Relaxed structures from a DFT study of Al on Si's site near the interface of SiO2 on the polar faces of Al0.25Ga0.75N

They can include metastable forms and reference structures, such as a clean host or a free molecule. Learned potentials proposed many of the starting structures, and made any amorphous part.

A periodic cell (Al41Ga118H12N150O146Si65, charge +1), relaxed in HSE06:
532
Lattice="11.0371 11.4701 0 -11.9201 11.4701 0 0.8757 -0.6175 24.9292" pbc="T T T"
N -2.982 7.178 0.499
N -9.174 8.835 0.459
N 2.301 8.837 0.46
N -3.424 18.643 0.496
N -6.852 11.062 0.607
N 4.626 11.06 0.597
N -2.073 4.156 0.694
N 3.295 5.715 0.733
N 0.162 6.444 0.719
N -6.054 7.931 0.703
N 5.423 7.929 0.698
N -2.517 15.623 0.711
N 2.856 17.183 0.731
N -0.277 17.912 0.723
N -5.681 16.36 0.764
N 5.8 16.361 0.754
N -1.105 1.131 0.938
N 1.036 3.392 0.861
N -0.723 9.564 0.866
N -3.693 10.32 0.872
N 7.786 10.316 0.854
N -10.035 11.881 0.879
N 1.442 11.883 0.888
N -4.694 13.373 0.897
N 6.786 13.372 0.876
N 0.592 14.859 0.873
N -1.161 21.03 0.853
N -1.549 12.603 0.959
N -7.785 14.162 0.968
N 3.694 14.162 0.964
Ga -1.183 7.711 1.242
Ga -7.383 9.298 1.224
Ga 4.095 9.297 1.221
Ga -1.625 19.18 1.237
Ga -0.323 4.697 1.346
Ga -3.448 5.406 1.252
Ga 1.922 7.031 1.274
Ga -4.257 8.509 1.317
Ga 7.221 8.508 1.31
Al -10.423 10.062 1.285
Al 1.055 10.062 1.29
Ga -8.174 12.316 1.323
Ga 3.308 12.314 1.319
Ga -3.893 16.877 1.26
Ga 1.483 18.501 1.274
Ga -2.464 2.391 1.409
Ga 2.788 3.972 1.435
Al 5.018 6.173 1.385
Al 9.489 10.852 1.438
Ga -5.127 11.552 1.368
Ga 6.355 11.551 1.351
Ga -2.907 13.862 1.431
Ga 2.349 15.441 1.431
Ga -0.765 16.168 1.353
Al 4.58 17.641 1.382
Al 0.594 1.652 1.463
Al -1.991 10.854 1.457
Al 0.151 13.121 1.477
Ga -6.013 14.64 1.516
Ga 5.471 14.638 1.503
N -3.441 5.452 3.243
N -1.203 7.722 3.223
N -7.371 9.228 3.229
N 4.107 9.227 3.223
N 1.102 9.982 3.212
N -1.646 19.19 3.218
N 0.663 21.452 3.205
N 0.629 1.645 3.327
N -0.307 4.693 3.292
N 5.005 6.22 3.287
N 1.972 7.014 3.262
N -4.318 8.486 3.269
N 7.159 8.484 3.26
N -2.034 10.798 3.336
N 9.447 10.794 3.312
N -5.145 11.559 3.323
N 6.336 11.558 3.303
N -8.192 12.326 3.297
N 3.289 12.325 3.294
N 0.183 13.112 3.346
N -0.752 16.161 3.303
N -3.885 16.92 3.255
N 4.566 17.689 3.283
N 1.531 18.483 3.263
N 2.808 4 3.37
N -2.945 13.875 3.382
N 8.536 13.876 3.353
N -6.012 14.675 3.43
N 5.472 14.676 3.415
N 2.367 15.468 3.366
Ga 1.029 3.438 3.947
Ga -2.085 4.211 3.923
Al 3.26 5.752 3.914
Ga 0.167 6.483 3.878
Ga -2.963 7.221 3.896
Al -6.055 7.988 3.866
Al 5.423 7.99 3.867
Al 2.387 8.757 3.883
Ga -0.694 9.498 3.867
Ga -3.82 10.272 3.924
Ga 7.663 10.274 3.911
Ga -6.908 11.02 3.922
Ga 4.58 11.016 3.914
Ga -9.97 11.797 3.876
Ga 1.515 11.794 3.876
Ga -1.596 12.593 3.946
Ga 9.884 12.593 3.925
Ga 3.686 14.128 3.941
Ga 0.593 14.911 3.946
Ga -2.529 15.686 3.934
Al -5.604 16.45 3.924
Al 5.882 16.447 3.916
Al 2.822 17.22 3.908
Ga -0.276 17.956 3.876
Ga -3.407 18.697 3.893
Al 1.943 20.23 3.883
Ga -1.136 20.971 3.859
Ga -4.715 13.343 3.979
Ga 6.772 13.342 3.963
Ga -7.803 14.126 3.951
N 3.229 5.761 5.819
N -6.064 8.027 5.78
N 5.413 8.029 5.782
N 2.404 8.74 5.808
N -0.707 9.515 5.822
N -9.981 11.81 5.824
N 1.503 11.809 5.828
N -5.601 16.447 5.822
N 5.888 16.446 5.811
N 2.791 17.225 5.812
N -3.398 18.722 5.848
N 1.962 20.209 5.812
N -1.144 20.981 5.809
N 0.994 3.445 5.879
N -2.035 4.216 5.87
N 0.187 6.456 5.856
N -2.954 7.248 5.85
N -3.853 10.31 5.893
N 7.627 10.308 5.869
N -6.88 11.01 5.891
N 4.605 11.003 5.879
N -1.604 12.585 5.91
N 9.88 12.581 5.861
N -4.732 13.313 5.926
N 6.754 13.309 5.899
N -7.811 14.121 5.894
N 3.677 14.125 5.88
N 0.558 14.914 5.883
N -2.48 15.688 5.894
N -0.256 17.922 5.855
Al -0.295 4.699 6.45
Al 1.927 6.991 6.429
Al -7.339 9.255 6.444
Ga 1.061 10.024 6.45
Ga -2.05 10.764 6.45
Ga 9.434 10.781 6.441
Ga 0.198 13.096 6.446
Ga -2.954 13.883 6.448
Ga 8.545 13.867 6.448
Al 1.488 18.453 6.416
Ga 0.612 21.503 6.448
Ga 0.616 1.623 6.466
Ga 2.775 3.965 6.455
Ga -3.396 5.463 6.51
Ga 5.003 6.255 6.501
Ga -1.175 7.74 6.462
Ga -4.307 8.499 6.493
Ga 7.171 8.513 6.492
Al 4.138 9.254 6.453
Al -5.161 11.554 6.487
Al 6.33 11.557 6.474
Ga -8.225 12.311 6.479
Ga 3.277 12.313 6.458
Ga -6.037 14.666 6.484
Ga 5.464 14.658 6.475
Ga 2.347 15.43 6.45
Al -0.728 16.17 6.451
Ga -3.852 16.95 6.507
Ga 4.571 17.714 6.489
Ga -1.618 19.217 6.455
N -0.295 4.671 8.334
N 1.926 6.978 8.335
N -0.722 16.128 8.34
N 1.491 18.426 8.321
N 0.651 1.578 8.41
N 2.806 3.928 8.392
N -1.205 7.782 8.408
N -7.305 9.233 8.359
N 4.166 9.233 8.37
N 1.061 10.093 8.402
N -2.04 10.784 8.44
N 9.443 10.763 8.378
N -5.165 11.576 8.39
N 6.328 11.577 8.369
N -8.248 12.353 8.438
N 3.252 12.361 8.402
N 0.208 13.041 8.433
N -2.951 13.861 8.421
N 8.542 13.854 8.367
N -6.063 14.702 8.444
N 5.434 14.699 8.428
N 2.366 15.38 8.39
N -1.646 19.236 8.406
N 0.622 21.561 8.415
N -3.44 5.445 8.461
N 5.053 6.251 8.496
N -4.349 8.481 8.458
N 7.128 8.484 8.459
N -3.897 16.924 8.462
N 4.617 17.708 8.482
Ga -1.599 12.59 8.77
Ga 0.117 6.466 8.934
Al 3.691 14.146 8.922
Al -7.819 14.15 8.937
Ga -0.319 17.937 8.928
Ga 1.935 20.229 8.903
Ga 1.028 3.392 9.028
Ga -2.061 4.164 9.008
Ga 3.264 5.696 9.033
Ga 2.369 8.778 8.959
Ga -3.84 10.272 9.012
Ga 7.663 10.285 8.993
Ga -6.928 11.034 9.028
Ga 4.574 11.039 9.009
Al -9.97 11.836 9.038
Al 1.553 11.817 9.01
Ga 9.87 12.569 8.962
Ga -4.756 13.375 9.007
Ga 6.774 13.379 9.008
Ga -2.5 15.684 8.977
Ga 2.838 17.148 9.02
Ga -2.965 7.237 9.097
Al -6.068 7.997 9.129
Al 5.413 8.014 9.149
Ga -0.676 9.53 9.103
Ga 0.606 14.854 9.053
Al -5.614 16.431 9.13
Al 5.885 16.419 9.123
Ga -3.414 18.723 9.099
Ga -1.143 21.006 9.072
N -7.848 14.193 10.775
N 3.668 14.205 10.758
N 1.906 20.149 10.836
N -2.044 4.101 10.918
N 0.151 6.481 10.857
N 2.31 8.73 10.897
N -3.827 10.265 10.921
N 7.704 10.287 10.909
N 1.643 11.851 10.89
N 9.863 12.577 10.863
N -2.485 15.612 10.886
N -0.285 17.938 10.851
N 0.989 3.304 10.973
N 3.187 5.737 11.016
N -2.955 7.241 11.038
N -6.949 11.016 11.031
N 4.561 11.017 10.995
N -9.932 11.847 10.988
N -4.695 13.389 10.976
N 6.824 13.382 10.957
N 0.549 14.715 11.006
N 2.754 17.175 11.006
N -3.393 18.716 11.045
N -6.172 8.054 11.103
N 5.331 8.085 11.139
N -0.65 9.567 11.069
N -5.619 16.404 11.093
N 5.88 16.4 11.083
N -1.093 21.035 11.075
Al 1.863 6.983 11.184
Al 1.434 18.414 11.156
N -1.632 12.537 11.258
Ga 3.411 12.469 11.447
Al -2.987 13.937 11.389
Al 0.547 1.534 11.542
Ga -0.282 4.667 11.513
Ga 9.438 10.826 11.539
Ga -5.141 11.568 11.542
Ga 6.37 11.581 11.507
Ga -8.137 12.463 11.486
Al 8.589 13.833 11.536
Ga -0.7 16.122 11.503
Ga 2.731 3.903 11.645
Ga -4.321 8.495 11.65
Al -7.553 9.314 11.642
Ga -10.307 10.041 11.566
Al 0.268 12.909 11.608
Ga -6.143 14.571 11.587
Ga 5.4 14.553 11.567
Ga 2.327 15.345 11.642
Ga -3.786 16.907 11.65
Ga -3.314 5.4 11.655
Ga -1.141 7.717 11.721
Ga 7.204 8.554 11.678
Al 3.918 9.35 11.651
Ga 1.129 10.17 11.743
Ga -2.107 10.646 11.653
Ga -1.586 19.199 11.735
Ga 4.951 6.234 11.796
Ga 4.528 17.669 11.783
O -1.864 13.263 12.625
O 0.212 11.768 13.015
O -6.848 13.449 13.03
O 4.65 13.472 13.018
O -8.812 9.711 13.091
O 2.709 9.768 13.134
O 0.242 0.934 13.155
H 2.812 3.781 13.166
O -0.086 5.142 13.246
H -0.983 7.855 13.246
O 8.885 13.598 13.225
H 2.353 15.224 13.166
O -0.549 16.597 13.23
O 6.504 11.4 13.276
O -4.822 11.537 13.299
O -3.248 16.578 13.341
H -1.398 19.278 13.259
O -2.77 5.261 13.366
O -4.212 8.885 13.428
O 7.529 8.919 13.443
O 4.978 6.054 13.621
O 4.572 17.52 13.606
O -2.381 10.763 13.662
O 9.09 11.036 13.704
Si 9.865 12.546 13.935
Si -4.018 10.356 14.023
Si 7.504 10.412 14.027
Al -1.195 12.057 14
Si -1.385 5.228 14.18
Si -1.855 16.59 14.154
O 3.263 7.691 14.636
Si -6.716 13.741 14.642
Si 4.775 13.745 14.631
O 2.91 19.196 14.636
Si -8.468 9.289 14.674
Si 3.024 9.277 14.7
O -5.539 14.882 14.749
O 5.96 14.87 14.777
O 4.423 10.009 14.947
O -7.122 10.132 14.885
Si 4.136 6.355 14.962
O -1.795 15.225 15.014
Si 3.756 17.845 14.957
O -8.185 14.177 15.148
O 3.305 14.206 15.128
O -1.309 3.984 15.202
O 3.003 5.217 15.228
O -1.367 6.533 15.173
O 2.607 16.729 15.229
O -1.818 17.86 15.179
O -0.839 1.445 15.468
O -4.585 10.449 15.542
O 5.156 12.475 15.539
O -1.008 12.82 15.484
O 6.941 10.491 15.55
O -6.279 12.505 15.57
O 0.733 14.808 15.627
O 1.163 3.221 15.665
Si 2.688 3.742 15.817
O -9.593 9.524 15.808
O 1.898 9.552 15.828
Si 2.277 15.255 15.803
O -3.699 5.559 15.896
Si -6.114 10.931 15.861
Si 5.394 10.917 15.861
Si -0.796 14.352 15.932
O -4.176 17.035 15.877
Si -0.4 2.937 15.992
Si -4.813 15.529 16.057
Si 6.699 15.521 16.073
O -6.376 6.577 16.323
Si -2.509 6.637 16.293
O 5.043 6.566 16.329
Si -2.964 18.085 16.279
O -2.822 8.234 16.519
O 8.69 8.221 16.477
O -0.548 9.636 16.627
O -3.792 14.464 16.707
O 7.71 14.454 16.741
O -0.985 21.11 16.653
O -6.007 15.722 17.132
O 5.503 15.725 17.148
Si 0.976 9.387 17.168
Si 0.541 20.848 17.163
Si -1.991 9.366 17.344
Si 9.486 9.355 17.342
O -6.597 10.567 17.347
O 2.957 3.791 17.386
O 4.928 10.583 17.361
O 2.543 15.266 17.373
O -1.297 14.554 17.475
O -0.838 3.039 17.558
O -2.865 10.709 17.599
O 8.608 10.693 17.627
Si 5.583 5.747 17.659
O -1.991 6.153 17.747
Si 5.175 17.224 17.66
O -2.457 17.614 17.738
O 1.087 7.934 17.92
O 0.646 19.395 17.918
Si -2.83 14.423 18.021
Si -2.387 2.939 18.07
O -10.019 10.525 18.223
O 1.421 10.537 18.237
O 6.921 6.243 18.484
O -4.534 6.254 18.494
Si 3.123 4.602 18.75
O 4.385 5.622 18.722
Si 2.706 16.077 18.737
O 3.96 17.107 18.708
O -1.572 8.911 18.842
O -2.992 13.035 18.806
O -2.043 20.34 18.839
Si -3.027 5.749 18.925
Si -6.535 11.008 18.904
Si 4.955 11.012 18.918
Si -3.432 11.497 18.921
O 8.473 13.024 18.856
Si -3.49 17.211 18.918
O 1.827 5.538 18.988
Si 8.05 11.48 18.955
O -3.327 15.599 19.036
O 1.403 17.003 18.978
O -2.873 4.137 19.063
O -5.005 11.407 19.136
O -7.421 12.353 19.12
O 4.066 12.356 19.124
O 6.48 11.394 19.192
Si 1.391 7.066 19.285
Si 0.953 18.524 19.279
Si -10.218 11.079 19.748
O 3.39 3.417 19.801
O -7.006 9.724 19.794
O 4.464 9.726 19.796
Si 1.25 11.095 19.763
O 2.973 14.894 19.791
O 2.108 1.159 19.959
O 2.622 7.808 20.017
O 1.673 12.642 19.961
O 2.178 19.274 20.015
Si -8.332 13.312 20.076
Si 3.156 13.319 20.075
Si -1.516 9.84 20.178
Si 9.967 9.806 20.17
O -2.81 10.784 20.236
O 11.21 10.825 20.158
O -0.278 10.864 20.198
O -2.554 6.471 20.284
O 0.108 6.905 20.283
O 8.682 10.759 20.26
O -3.004 17.922 20.278
O -0.334 18.341 20.271
Si -8.193 9.097 20.715
Si 3.281 9.104 20.72
O -9.315 10.255 20.799
O 2.155 10.259 20.802
Si -1.73 18.567 21.049
Si -1.29 7.125 21.058
O -1.455 8.716 21.317
O -1.875 20.158 21.312
O -7.58 13.356 21.502
O 3.897 13.362 21.506
O -6.115 11.225 22.105
O 5.35 11.222 22.105
O -7.831 8.654 22.242
O 3.642 8.664 22.248
O -1.38 6.472 22.57
Si -6.672 12.635 22.601
Si 4.802 12.635 22.603
O -1.825 17.917 22.562
O 5.362 4.207 23.24
O -5.33 8.643 23.188
O 6.154 8.636 23.178
O 4.924 15.681 23.233
O 0.001 4.292 23.297
O 1.566 7.315 23.264
O -0.437 15.75 23.316
O 1.13 18.778 23.265
O -1.261 1.922 23.392
O -2.693 4.104 23.398
O 2.764 4.705 23.36
O -4.074 6.263 23.411
O -5.486 13.419 23.385
O -1.713 13.389 23.41
O 5.989 13.418 23.384
O -3.134 15.576 23.414
O 2.326 16.172 23.359
O -4.519 17.725 23.41
O 1.556 0.87 23.522
Ga -5.449 10.382 23.541
Ga 6.027 10.375 23.533
O 1.109 12.348 23.538
O 4.68 6.618 23.561
O -2.745 8.336 23.592
O 8.743 8.324 23.579
Si 2.708 8.381 23.562
O 10.344 10.344 23.641
O -3.706 10.912 23.608
O 7.771 10.902 23.59
O 4.24 18.089 23.564
Si 2.274 19.845 23.559
Ga 1.202 5.574 23.691
Si -2.519 6.751 23.688
O -9.451 9.859 23.689
O 2.018 9.865 23.696
O -1.134 10.347 23.66
O -7.784 12.124 23.745
O 3.687 12.128 23.748
Ga -4.899 15.191 23.738
Ga 6.582 15.19 23.729
Ga 0.764 17.038 23.695
Si -2.961 18.208 23.682
Si -1.263 3.465 23.805
Si -1.706 14.932 23.821
Ga -0.191 0.589 23.885
Si 4.212 5.082 23.86
Si -5.322 7.24 23.856
Si 6.155 7.235 23.852
Ga -0.636 12.062 23.902
Si 3.774 16.552 23.858
Si 8.873 9.849 24.014
Si -2.607 9.857 24.032
Si -9.191 11.411 24.05
Si 2.282 11.416 24.058
H 1.941 2.756 24.767
H 0.094 9.051 24.777
H -3.849 12.726 24.803
H 7.625 12.725 24.781
H 1.49 14.216 24.778
H -0.34 20.511 24.763
H -6.811 13.58 24.884
H 4.666 13.579 24.88
